First-principles data

According to r2SCAN meta-GGA, K₂Cd₂TeO₆ (C2/m) has a bulk modulus B0 of 72 GPa.

According to r2SCAN+U, ZnV3O7 (Pnma) has a bulk modulus B0 of 81 GPa.

At the r2SCAN+rVV10 level, SrCa5P4 (C2/m) shows a bulk modulus B0 of 38 GPa.

According to r2SCAN meta-GGA, the Dy-Rh-Sn compound DyRhSn (P-62m) has a bulk modulus B0 of 118 GPa.

According to r2SCAN meta-GGA, SrCa2Pt9 (R-3m) has a bulk modulus B0 of 161 GPa.

According to r2SCAN meta-GGA, Na2Cr2TiS6 (C2/m) has a bulk modulus B0 of 51 GPa.

According to r2SCAN meta-GGA, Y3Mg3IrCuAu (P-6) has a bulk modulus B0 of 75 GPa.

At the r2SCAN meta-GGA level, Cs₃Re₄O₄(PO₄)₃ (P-43m) shows a bulk modulus B0 of 66 GPa.